## rhombohedral GaCr(BO3)2 [R-3]
Boltzmann equation in r²SCAN+U results
remark: without scattering by spins
lattice thermal conductivity anisotropy κ_max/κ_min at room temperature (r2SCAN+U, BTE): 1.12
lowest directional κL at room temperature (r2SCAN+U, phonon BTE): 22.14 W/(m·K)
average lattice thermal conductivity at room temperature (r2SCAN+U): 23.84 W/(m·K)

## tetragonal Rb2MgSiTe4 [I-42m]
strained cells' stresses (r²SCAN) results
input longitudinal modulus for the AMSET calculation: 32 GPa

## orthorhombic zinc orthovanadate [Cmce]
strained cells' stresses (r²SCAN) results
input longitudinal modulus for the AMSET calculation: 200 GPa

## tetragonal Ag2GaBO4 [I-4]
an optimally tuned hybrid (PBE-based) results
short-range HFX fraction αSR (tuned): 40.2 %
Wannier spread Ω of the orbital used for tuning: 0.73 Å²

## cubic TlPaO3 [Pm-3m]
PBEsol results
formation energy from the elements: -2.75 eV/atom

## rhombohedral Mn2CrSbO6 [R3]
HSE06 results
calculated lowest direct bandgap: 3.33 eV

## tetragonal Ca2Mg2As2O [I4/mmm]
r2SCAN results
shear modulus G: 55 GPa
elastic modulus (E): 130 GPa

## hexagonal ZrNbGa [P6_3/mmc]
r2SCAN results
formation energy from the elements: -0.45 eV/atom

## orthorhombic PtAs [Cmc2_1], without spin polarization
r2SCAN results
calculated band gap: 0.00 eV

## rhombohedral Ag3Zn2SbO6 [R-3c]
r2SCAN results
total magnetic moment per atom: 0.00 μB per atom

## Ta2Se [P63/mmc]
r²SCAN+rVV10 results
width of the hyperbolic energy window: 0.00 eV
chroma in the L*a*b* color space: 3
L*: 73
CIELAB a*: 1
b* value: -3
minimum plasma frequency over polarization directions: 4.11 eV

## monoclinic trititanium pentoxide [C2/m], (001) surface
r2SCAN results
WF: 4.54 eV

## monoclinic Ta3Te4Se2 [C2/m]
r²SCAN+rVV10 results
shear modulus G: 25 GPa
elastic modulus (E): 62 GPa

## orthorhombic Zr5Al [Cmmm]
r2SCAN results
V/N: 21.8 Å3/atom

## monoclinic CaPd4Si3 [P2_1/m]
r2SCAN results
current spin polarisation (positive for majority spin): 0.00 %
lowest Drude plasma frequency in any crystal direction: 2.78 eV
largest principal value of the plasma frequency tensor: 4.74 eV
bulk resistivity times mean free path, ρ0λ: 19.2 10⁻¹⁶ Ω m²
ρ × λ (best axis): 11.9 10⁻¹⁶ Ω m²
ρλ figure of merit along the least favorable axis: 30.8 10⁻¹⁶ Ω m²

## cubic Zr3In [Pm-3m]
Meep, on r²SCAN+rVV10 results
polarization contrast ratio of the wire grid at a wavelength of 193 nm: 26.1 dB
wire-grid pass-axis transmission (193 nm): 28 %